Within r2SCAN with HSE06 band edges, the point defect Au_i in monoclinic HfO2 (remark: a lower state may be missing; spin-orbit coupling matters here, and is left out; less sure for a partly filled d or f shell; the carriers may be the host's own; an unsure finite-size correction; a charge may not be stable; the host's gap may be too narrow) is found to have a (+3/+2) thermodynamic transition level above the valence band edge of 2.07 eV and a (+3/+2) thermodynamic transition level below the conduction band edge of 3.61 eV.
Within HSE06, the point defect Cu_C in 4H-SiC (lattice site of multiplicity 2 and Wyckoff letter a, bonded to 4 Si, bond lengths averaging 1.89 Å) (remark: less sure for a partly filled d or f shell; a charge may not be stable; the host's gap may be too narrow; this method missed its lab check) is found to have a (+3/+2) thermodynamic transition level above the valence band edge of 1.29 eV, a (+3/+2) thermodynamic transition level below the conduction band edge of 1.85 eV, a (+2/+1) thermodynamic transition level above the valence band edge of 1.30 eV, a (+2/+1) thermodynamic transition level below the conduction band edge of 1.84 eV, a (−1/−2) thermodynamic transition level above the valence band edge of 3.04 eV and a (−1/−2) thermodynamic transition level below the conduction band edge of 0.10 eV.